Computed values

According to MACE-MPA-0 (machine-learned potential), PdFeMnSi (F-43m) has a formation energy from the elements of -0.26 eV/atom.
According to DFT (PBE), CdCu<sub>2</sub>Zr (Fm-3m) has a cell length a of 6.404 Å, a mass per unit volume of 8.363 g/cm³, a mean nearest-neighbour distance of 2.773 Å and a shortest nearest-neighbor distance of 2.773 Å.
According to rVV10, a freestanding sheet of chromium sulfide bromide (Pmmn) (2 layers) has a maximum atom-resolved spin moment of 2.694 μB.
According to DFT (PBE), Cd substituting for Zn in ZnPb (Pm-3m) (1 in 16) has a density of states N(E) averaged over approximately E<sub>F</sub> ± 0.4 eV of 0.472 states/eV per atom.